First-principles data

Compound	Symmetry	Case	Functional	Remark	Result
Ni2B	C2/m	-	DFT-PBEsol	-	density of states within about 0.2 eV of the Fermi level 0.465 states/eV per atom; shear modulus (Hill average) 100.4 GPa; Young's modulus (Hill average) 267.1 GPa; Drude plasma energy (mean over directions) 4.564 eV; resistivity times mean free path, ρλ (mean over directions) 9.649 10⁻¹⁶ Ω m²; Poisson's ratio (Hill average) 0.330
TaIrTiAl	F-43m	-	DFT-PBEsol	not the ground state	net moment 0.6 μB per atom
SrRhSi6	P4/mmm	-	r²SCAN+SOC	-	energy of formation -0.3 eV per atom
RbZn4P3	R-3m	-	TASK	-	mean electron mass 0.31 electron masses
V5Ir	Cmmm	-	vdW-DF2	-	density of states within about 0.2 eV of the Fermi level 0.809 states/eV per atom
Ca3SrTaNbO9	P3m1	-	WC	-	computed band gap 3.2 eV
RbLuO2	P6_3/mmc	-	r²SCAN+D3(BJ)-ATM	-	computed band gap 4.0 eV
LaOBr	P4/nmm	-	DFT-PBEsol	without LO-TO splitting	top optical phonon 444 cm⁻¹
Tl2Te	P-3m1	-	DFT (r2SCAN)	without LO-TO splitting	top optical phonon 76 cm⁻¹
MoIn4	Im-3m	-	MACE-MPA-0 (machine-learned potential)	-	shear modulus (Hill average) 39.37 GPa; Young's modulus (Hill average) 100.1 GPa; elastic constant C11 110.5 GPa; elastic constant C12 54.16 GPa; elastic constant C44 49.25 GPa; Poisson's ratio (Hill average) 0.271
Na2ZnO2	I4/mmm	-	OFR2	-	volume 14 Å³ per atom
CuC2N2Se2	P-1	at the lattice parameters of CuC2N2S2	r²SCAN+D3(BJ)	-	net moment 0.1 μB per atom